Calculated properties

Calculations on gaseous BCl2(acac) (acac: acetylacetonato) with PBE0-D3(BJ) yield a smallest B-Cl interatomic distance, central atom to ligand of 1.812 angstrom, an upper end of the range of central B to ligand Cl distances of 1.838 angstrom, a coordination bond length B-O, central atom to ligand of 1.490 angstrom, an IAO atomic charge at the B center of 0.37 e and an atoms-in-molecules (AIM) charge of the central B atom of 2.21 e.

With PBE0-D3(BJ), we obtain for gaseous BCl3(thf) (thf: tetrahydrofuran) a smallest B-Cl interatomic distance, central atom to ligand of 1.816 angstrom, an upper end of the range of central B to ligand Cl distances of 1.838 angstrom, a coordination bond length B-O, central atom to ligand of 1.574 angstrom, an IAO atomic charge at the B center of 0.18 e and an atoms-in-molecules (AIM) charge of the central B atom of 2.09 e.

With PBE0-D3(BJ), we obtain for gaseous BCl2(OSiMe3) a smallest B-Cl interatomic distance, central atom to ligand of 1.759 angstrom, an upper end of the range of central B to ligand Cl distances of 1.772 angstrom, a coordination bond length B-O, central atom to ligand of 1.321 angstrom, an IAO atomic charge at the B center of 0.35 e and an atoms-in-molecules (AIM) charge of the central B atom of 2.19 e.

With ωB97X-D3(BJ), we obtain for gaseous BCl2(dmp) (name: dichloro(3-dimethylaminopropyl)borane) a shortest center-to-ligand B-Cl distance of 1.841 angstrom, a max. central atom-ligand distance d(B-Cl) of 1.862 angstrom, a r(B-C) (center to ligand) of 1.607 angstrom, a B–N distance of 1.656 angstrom, a smallest C–B–Cl bond angle of 112 deg and a largest C–B–Cl bond angle of 118 deg.